Calculated properties

Q: What does HSE06 give for As substituting for S (next to 1 Ag, 2 Cr and 1 Ti) in AgCrTiS4 [I212121] (1 in 16) (remark: doubtful: it includes the strain energy of another functional's geometry)?
A: The ΔE_sub is 2.42 eV.

Q: What does WC give for the iron fluoride FeF3 [I41/amd]?
A: The calculated largest spacing between adjacent energy levels near the Fermi level is 0.735 eV and the calculated occupied-unoccupied gap is 0.735 eV.

Q: What does r2SCAN+SOC give for Si substituting for As in MgPd7As2Te2 [I4/mmm] (1 in 4)?
A: The density of states within about 0.4 eV of the Fermi energy is 0.402 states/eV per atom.

Task: estimate the PBEsol result for the strontium scandium bismuth oxide Sr2ScBiO6 [R-3].
Answer: low-frequency dielectric constant 50.4

Task: estimate the r2SCAN result for Ca14Mg4SN11 [P1].
Answer: calculated largest spacing between adjacent energy levels near the Fermi level 0.883 eV and calculated occupied-unoccupied gap 0.395 eV

Q: What does optB88-vdW give for a neutral Ni vacancy (site 1 of 2) in TaNi6Ga [P-6m2] (24-atom cell)?
A: The density of states within about 0.4 eV of the Fermi energy is 0.625 states/eV per atom.

Task: estimate the MACE-MPA-0 (machine-learned potential) result for a Zr-on-Hf substitution (site 1 of 3) in Hf5C4N [C2/m] (1 of 15 replaced).
Answer: ΔE_sub 0.33 eV

Q: What does r2SCAN give for an In-on-Zn substitution in Mg-Au-Zn compound Mg4Au2Zn [R-3m] (1 of 7 replaced)?
A: The ΔE_sub is 0.17 eV.

Q: What does PBEsol give for the (11-20) surface of InGaTe [P3m1] (4.2 Å film)?
A: The electron affinity (EA) is 4.18 eV.

Q: What does PBEsol give for a Pt-on-W substitution in hexagonal WO3 [P6/mmm] (Pt doping level: 16.7%)?
A: The M_tot per cell is 2 μ_B and the maximum local spin moment is 0.493 μ_B.

Q: What does BEEF-vdW give for a neutral Sb vacancy defect in Ba2AgSbO6 [I4/m] (supercell size: 50 atoms)?
A: The M_tot per cell is 3 μ_B and the maximum local spin moment is 0.495 μ_B.

Task: estimate the HISS result for the (110) face of indium gallium arsenide InGa2As3 [C2221] (film thickness 16.5 Å).
Answer: calculated minimum direct band gap 1.743 eV

Task: estimate the HSE06 result for B-Nb2O5 [C2/c].
Answer: calculated band gap E_g 4.06 eV
Experimentally, Nb2O5 (phase not stated) has a band gap of 3.4 eV (approximate).

Task: estimate the r2SCAN result for the magnesium gallium aluminum nitride Mg3GaAlN4 [Cc].
Answer: calculated largest spacing between adjacent energy levels near the Fermi level 2.688 eV and calculated occupied-unoccupied gap 2.688 eV

Task: estimate the PBEsol result for a neutral Al vacancy defect (next to 6 Al and 6 Ta) in tantalum chromium aluminum carbide TaCrAlC [P-6m2] (supercell size: 32 atoms).
Answer: density of states within about 0.4 eV of the Fermi energy 0.694 states/eV per atom and maximum local spin moment 0.001 μ_B

Q: What does HSE06 give for the La-Ru-Ir-Pt compound La8RuIrPt2 [P2/m]?
A: The density of states within about 0.4 eV of the Fermi energy is 0.762 states/eV per atom.